First-principles data

Task: estimate the SevenNet-0 (machine-learned potential) result for tetragonal CoRhAl2 (space group P4/mmm, #123).
Answer: K0 188 GPa